- zinc blende carborundum, point defect Cu$_\text{Si}$: r2SCAN with HSE06 band edges (remark: less sure for a partly filled d or f shell; a charge may not be stable; this method missed its lab check) double acceptor level (1-/2-) above E$_v$ 2.20 eV, double acceptor level (1-/2-) below E$_c$ 0.03 eV
- rock salt Al0.67Sc0.33N with Ca on 12.5% of the cation sites and compensating vacancies on 4.17% of the N sites, stress-free, one quasi-random Al26Sc16Ca6N46 cell: HSE06 on r2SCAN+rVV10 geometries (remark: the same calculation in r2SCAN+rVV10 missed its lab check) ΔE vs. wurtzite (B4) 98.9 meV per formula unit